Computed values

LuGaB$_{2}$O$_{5}$N in P1 (middle pair) was studied in hybrid DFT (HSE06), where its a-axis length equals 4.767 angstrom, its unit cell dimension b equals 4.744 angstrom, its c equals 10.68 angstrom and its shortest N–N distance equals 2.947 angstrom.

a CaMgPd(001) slab in Pnma (12.6 Å film) was studied in PET-OMAD-S (machine-learned potential), where its surface energy σ equals 0.8 J/m2.

Within MGGAC, an Au$_{3}$Sn$_{2}$Ge$_{2}$(110) slab in C2/m (11.3 Å film) is found to have a workfunction of 4.7 eV.

a MgAg$_{2}$SiTe$_{4}$(100) slab in I-42m (6.3 Å film) was studied in PET-OMAD-S (machine-learned potential) (remark: doubtful: the cells may differ in a second way, such as a distortion that only some of them made, so their differences needn't come from the stated change), where its surface energy σ equals 0.2 J/m2.

Within optPBE-vdW, CuBC4N4 in P-43m is found to have a calculated largest gap near E$_{F}$ of 3.227 eV and a calculated energy of the lowest unoccupied state relative to the highest occupied state of 3.227 eV.

Within DFT (r2SCAN), CsTlCdTiO$_{4}$ in I-4 is found to have a median photon energy of the optical transitions of 7.030 eV.

Cu2ZnSiTe4 in P1 was studied in sX-LDA, where its calculated band gap equals 0.8 eV. When Cu2ZnSiTe4 (stannite, I-42m) is measured, the band gap is 1.47 eV (300 K, direct).

ZrTi$_{2}$SiO$_{8}$ in Cmmm was studied in DFT (r2SCAN), where its calculated band gap equals 2.2 eV.